DFT results

We ran ωB97X-D3(BJ) on gaseous BI2⁻ (singlet, anion of: boron diiodide) and found that its Hirshfeld charge on B is -0.27 e and its partial charge per I atom (Hirshfeld) is -0.36 e. When gaseous BCl3(thf) (name: trichloro(tetrahydrofuran)boron) is calculated with ωB97X-D3(BJ), the Hirshfeld charge on B is 0.10 e, the least positive chlorine partial atomic charge (Hirshfeld) is -0.17 e, the most positive Hirshfeld charge on a single Cl atom is -0.15 e and the Hirshfeld charge on the tetrahydrofuran ligand is 0.39 e. We ran ωB97X-D3(BJ) on gaseous BCl(NH2) (name: amidochloroboron) and found that its Hirshfeld charge on B is 0.08 e, its Hirshfeld charge on Cl is -0.10 e, its Hirshfeld group charge q(NH2) of the amido ligand is 0.02 e, its Hirshfeld spin density on B is 0.77, its Hirshfeld spin density on Cl is 0.13 and its Hirshfeld spin population of the amido group is 0.10. When gaseous BF(NH3)⁺ (doublet, cation of: amminefluoroboron) is calculated with ωB97X-D3(BJ), the Hirshfeld charge on B is 0.41 e, the Hirshfeld charge on F is -0.05 e, the q_Hirshfeld(NH3) is 0.64 e, the Hirshfeld spin density on B is 0.80, the Hirshfeld spin density on F is 0.07 and the NH3 Hirshfeld spin population is 0.13. We ran ωB97X-D3(BJ) on gaseous BH(AsH3)⁺ (doublet, rearranged, cation of: (arsine)hydridoboron) and found that its Hirshfeld charge on B is 0.23 e and its Hirshfeld spin density on B is 0.19. We ran ωB97X-D3(BJ) on gaseous B(SiH3)2 (name: bis(silyl)boron) and found that its Hirshfeld charge on B is -0.03 e, its Hirshfeld charge on each silyl ligand is 0.01 e, its Hirshfeld spin density on B is 0.67 and its Hirshfeld spin population on each silyl ligand is 0.17. When gaseous B(OiPr)2 (name: diisopropoxoboron) is calculated with ωB97X-D3(BJ), the Hirshfeld charge on B is 0.14 e, the Hirshfeld charge on each isopropoxo ligand is -0.07 e, the Hirshfeld spin density on B is 0.73 and the Hirshfeld spin population on each isopropoxo ligand is 0.14. We ran ωB97X-D3(BJ) on gaseous BHBr⁺ (singlet, cation of: bromohydridoboron) and found that its Hirshfeld charge on B is 0.50 e, its Hirshfeld charge on H is 0.08 e and its Hirshfeld charge on Br is 0.42 e. When gaseous B(CF3)2⁻ (triplet, anion of: bis(trifluoromethyl)boron) is calculated with ωB97X-D3(BJ) (remark: a ground state's spin is unsure), the Hirshfeld charge on B is -0.25 e, the Hirshfeld charge on each trifluoromethyl ligand is -0.37 e, the Hirshfeld spin density on B is 1.41 and the Hirshfeld spin population on each trifluoromethyl ligand is 0.30. When gaseous BMe(OH2)⁺ (doublet, cation of: aqua(methyl)boron) is calculated with ωB97X-D3(BJ), the Hirshfeld charge on B is 0.32 e, the net Hirshfeld charge on the Me ligand is 0.11 e, the Hirshfeld charge on the aqua ligand is 0.57 e, the Hirshfeld spin density on B is 0.79, the Hirshfeld-partitioned spin population of the methyl fragment is 0.10 and the Hirshfeld spin population on the aqua ligand is 0.1. When gaseous BCl2(OtBu)⁻ (doublet, anion of: (tert-butoxy)dichloroborane) is calculated with ωB97X-D3(BJ) (remark: the ion is at best metastable), the Hirshfeld charge on B is -0.04 e, the partial charge per Cl atom (Hirshfeld) is -0.31 e, the Hirshfeld charge on the tert-butoxide ligand is -0.34 e, the Hirshfeld spin density on B is 0.61, the lowest Hirshfeld spin population (Nα − Nβ) on one Cl atom is 0.10 and the maximum Hirshfeld atomic spin population for Cl is 0.11. We ran ωB97X-D3(BJ) on gaseous B(iPr)Cl2⁻ (doublet, anion of: dichloro(isopropyl)borane) and found that its Hirshfeld charge on B is -0.11 e, its Hirshfeld charge of the iPr ligand is -0.33 e, its partial charge per Cl atom (Hirshfeld) is -0.28 e, its Hirshfeld spin density on B is 0.65, its Hirshfeld spin population on the isopropyl ligand is 0.14 and its Hirshfeld spin on each Cl is 0.11. When gaseous BH2(tBu)⁺ (doublet, rearranged, cation of: (tert-butyl)borane) is calculated with ωB97X-D3(BJ), the Hirshfeld charge on B is 0.19 e and the Hirshfeld spin density on B is 0.22. We ran ωB97X-D3(BJ) on gaseous BH2Me⁺ (doublet, cation of: methylborane) and found that its Hirshfeld charge on B is 0.41 e, its lowest Hirshfeld charge q(H) of any H atom bonded only to the central B is 0.04 e, its highest Hirshfeld charge on a terminal H atom bonded to the central B is 0.11 e, its net Hirshfeld charge on the Me ligand is 0.45 e, its Hirshfeld spin density on B is 0.27 and its min. Hirshfeld spin pop. per terminal H on central B is 0.01. We ran ωB97X-D3(BJ) on gaseous B(CH2tBu)Cl2⁻ (doublet, anion of: dichloro(neopentyl)borane) and found that its Hirshfeld charge on B is -0.09 e, its Hirshfeld charge on the neopentyl ligand is -0.33 e, its partial charge per Cl atom (Hirshfeld) is -0.28 e, its Hirshfeld spin density on B is 0.61, its Hirshfeld spin population on the neopentyl ligand is 0.18 and its Hirshfeld spin on each Cl is 0.10. When gaseous BMe2(NMe2) (name: (dimethylamino)dimethylborane) is calculated with ωB97X-D3(BJ), the Hirshfeld charge on B is 0.17 e, the Hirshfeld charge on each CH3 ligand is -0.08 e and the Hirshfeld charge of the dimethylamido group is 0.00 e. We ran ωB97X-D3(BJ) on gaseous BBr3(PMe3)⁻ (doublet, in loosely held pieces, anion of: tribromo(trimethylphosphine)boron) and found that its Hirshfeld charge on B is -0.13 e, its least positive bromine partial atomic charge (Hirshfeld) is -0.73 e, its most positive Hirshfeld charge on a single Br atom is -0.18 e, its Hirshfeld spin density on B is 0.57, its lowest Hirshfeld spin population (Nα − Nβ) on one Br atom is 0.00 and its maximum Hirshfeld atomic spin population for Br is 0.11. We ran ωB97X-D3(BJ) on gaseous BH(OH2)⁺ (doublet, cation of: aquahydridoboron) and found that its Hirshfeld charge on B is 0.38 e, its Hirshfeld partial charge on the terminal hydrogen bound to the central boron is 0.02 e, its Hirshfeld charge on the aqua ligand is 0.60 e, its Hirshfeld spin density on B is 0.84, its Hirshfeld spin population on the terminal H atom bonded to the central B is 0.06 and its Hirshfeld spin population on the aqua ligand is 0.1. We ran ωB97X-D3(BJ) on gaseous BS⁻ (singlet, anion of: boron monosulfide) and found that its Hirshfeld charge on B is -0.47 e and its Hirshfeld charge on S is -0.53 e. We ran ωB97X-D3(BJ) on gaseous BH(NEtMe)⁺ (singlet, cation of: (ethylmethylamido)hydridoboron) and found that its Hirshfeld charge on B is 0.46 e, its Hirshfeld partial charge on the terminal hydrogen bound to the central boron is 0.06 e and its q_Hirshfeld(NEtMe) is 0.49 e.